Simulation summary

Formula & Symmetry & Case & Method & Result \\
\hline
Hf5Sb3 & P63/mcm & (11-22) surface & DFT-r2SCAN & workfunction 3.73 eV \\
Mg5Cr7O16 & Cmm2 & - & DFT-r2SCAN & calculated band gap 0.00 eV \\
(20-1) Ti5Re3OsPd surface & #6 & - & DFT-r2SCAN & surface energy per unit area 2.97 J m⁻² \\
NiCr3Ru4(BO3)8 & #2 & - & DFT-r2SCAN & calculated band gap 0.00 eV \\
V8GaC4 & #12 & - & r2SCAN+rVV10 & shear modulus 90 GPa; modulus of elasticity in tension 238 GPa \\
Ta5C3N3 & #63 & - & DFT-r2SCAN & ΔEf -0.86 eV/atom \\
K2Mo2O7 & P-1 & - & DFT-r2SCAN & ΔEf -2.25 eV/atom \\
CuMg15Ni16O32 & #139 & - & r2SCAN+U & density ρ 5.31 g/cc; E_compound − E_competing phases 11 meV per atom \\
Ge2Ta2O7 & Cmc21 & - & r2SCAN+rVV10 & volume 13.0 Å³ per atom \\
Lu3RhS6 & Fdd2 & (100) surface, slab: large & the study of adsorption in HSE06+D4 (starting from r2SCAN+rVV10's structures) & H* adsorption energy ΔE_ads (hybrid DFT, HSE06+D4) -0.11 eV \\
(11-21) Mn2Co3Ge surface & #164 & - & DFT-r2SCAN & surface energy per unit area 2.31 J m⁻² \\
(100) ordered KTa0.5Nb0.5O3 surface & #38 & - & DFT-r2SCAN & surface energy per unit area 1.14 J m⁻² \\